Calculated properties

| formula | system | theory | remark | result |
|---|---|---|---|---|
| Al(CH3CH(CH2)CH3)* dissociating to Al* + CH3CH(CH2)CH3* on NiAl(110) terminated by both Al and Ni | - | rev-vdW-DF2 | this method missed its lab check; the saddle has no imaginary mode on a rigid slab | transition-state energy relative to the adsorbed reactant 1.49 eV |
| the reaction Ta(CH3O)N* → Ta(CH3O)* + N* on N-terminated ε-TaN(10-11) | - | rev-vdW-DF2 | this method missed its lab check; the saddle has no imaginary mode on a rigid slab | transition-state energy relative to the adsorbed reactant 1.31 eV |
| reaction Co(CH2CHCH2)* → Co* + CH2CHCH2* on Co/Si-terminated CoSi(100) precovered with 15.4 Si per nm² | 1.17 nm² cell | rev-vdW-DF2 | this method missed its lab check on clean surfaces' barriers; the surface itself rearranges; the layer rearranges into a higher form than its reference, and a lower one may exist | transition-state energy relative to the adsorbed reactant 0.91 eV; reverse activation energy relative to the separately adsorbed products 2.17 eV; E_TS(covered) − E_TS(clean), both relative to the gas phase -1.11 eV |
| reaction cyclo[C(CH2CH3)(SiH)CHCHCHCH]* → (EtCp)* + SiH* on Ni/Si-terminated NiSi(010) (axes b < a < c) | - | RPBE//rev-vdW-DF2 | - | transition-state energy relative to the adsorbed reactant 0.75 eV |
| elementary step MoO2Cl2* → MoO2Cl* + Cl* on H-covered Mo(321) with 10.8 preadsorbed H atoms per nm² | 1.11 nm² cell | RPBE//rev-vdW-DF2 | a pose with a barely broken bond is lower; an adsorbed state may be short-lived; it may split as it lands; the layer rearranges into a higher form than its reference, and a lower one may exist; the top lies below the separated reactants or products | transition-state energy relative to the adsorbed reactant -0.04 eV |
| CH2NH2* → CH2* + NH2* step on the Si-terminated ZrSi2(021) slab (bulk axes ordered c < a < b) | - | rev-vdW-DF2 | this method missed its lab check | transition-state energy relative to the adsorbed reactant 1.60 eV |
| the reaction CH3CH* → CH3C* + H* on Si-terminated C49-TiSi2(021) (axes a < c < b) | - | RPBE//rev-vdW-DF2 | - | transition-state energy relative to the adsorbed reactant 0.79 eV |
| elementary step BCl3* + * → BCl2* + Cl* on Co(0001) | - | optB88-vdW//rev-vdW-DF2 | the same calculation in rev-vdW-DF2 missed its lab check | transition-state energy relative to the adsorbed reactant 0.05 eV; transition-state energy relative to the gas-phase reactant -1.17 eV |